First-principles data

Task: estimate the DFT (r2SCAN) result for MoNbTa (space group I4mm, tetragonal).
Answer: modulus of rigidity 55.1 GPa, E 152 GPa, negative ratio of transverse to axial strain 0.38, density 12 g cm⁻³, incompressibility K 213 GPa and universal anisotropy index (5G_V/GR + KV/KR − 6) 1.4
Experimentally, MoNbTa (bcc, Im-3m) has a bulk modulus of 174 GPa (polycrystal, as laser-clad deposit, some gas porosity).